| Formula | Space group | Theory | Modulus of rigidity [GPa] | Young's modulus (Y) [GPa] |
|---|---|---|---|---|
| orthorhombic Fe6AlB6 | Cmmm | r²SCAN | 168 | 408 |
| tetragonal KCaReO5 | P4/nmm | r²SCAN | 15 | 40 |
| triclinic ordered Na0.5Li0.5La2CoO6 | P-1 | r²SCAN | 52 | 133 |
| tetragonal dichromium boride | - | r²SCAN | 205 | 506 |
| delafossite CuAlO2 | R-3m | r²SCAN+rVV10 | 89 | 231 |
| monoclinic nickel tungsten oxide | P2/c | r²SCAN | 75 | 196 |
| orthorhombic CsCuTiSeS2 | Cmcm | r²SCAN+rVV10 | 26 | 66 |
| triclinic SrAg24Ni7F48 | P-1 | r²SCAN+U | 14 | 39 |
| rock-salt lanthanum monosulphide | - | r²SCAN+rVV10 | 43 | 110 |
| orthorhombic Li3Ti3V5Co8Si8 | Pmm2 | r²SCAN | 120 | 297 |
| tetragonal BaSc5Ru4 | P4/nmm | GGA-PBEsol | 23 | 59 |
| orthorhombic ordered Cs0.25Li0.75I | Cmcm | r²SCAN | 6 | 16 |
| trigonal GaGeS2 | P-3m1 | r²SCAN+D4 | 22 | 54 |
| α-tin(II) oxide | - | r²SCAN | 25 | 62 |
| orthorhombic Na2Si5O11 | Cmc21 | r²SCAN | 31 | 76 |
| monoclinic ordered Zr0.5Ti0.5Te2 | P2/m | r²SCAN+rVV10 | 20 | 49 |
| orthorhombic LaB2C | Pmma | r²SCAN | 103 | 248 |
| K2FeSi3O9 | P-1 | r²SCAN+U | 35 | 90 |
| tetragonal Ba3Sr2Sc4NbO13 | P4/mmm | r²SCAN | 68 | 173 |
| monoclinic Sc2Hf3N6 | C2/m | r²SCAN | 142 | 344 |
| low-pressure magnesium boronitride | - | r²SCAN | 41 | 110 |
| monoclinic CsCu3Co4Mn2O12 | C2/m | r²SCAN+U | 40 | 104 |
| orthorhombic TlAuS2 | Pmna | r²SCAN | 12 | 31 |
| K2PtO2 | I4/mmm | r²SCAN+rVV10 | 17 | 44 |
| monoclinic Be4ZrN4 | P2/c | r²SCAN | 127 | 318 |
| Mo3AsTe3 | P63/m | r²SCAN+rVV10 | 48 | 119 |
| Nb5C4H | I4/m | r²SCAN | 178 | 439 |
| CoIr2Zn | P-6m2 | r²SCAN | 132 | 338 |
| rhombohedral NaSc(CO3)2 | R-3 | r²SCAN | 35 | 88 |
| orthorhombic Ti2TaMo2Ru2 | Pnma | r²SCAN | 120 | 308 |
| orthorhombic CuAl2PN4 | Pmn21 | r²SCAN | 118 | 299 |
| La4Rh3Pt9 | Pm-3m | r²SCAN | 50 | 135 |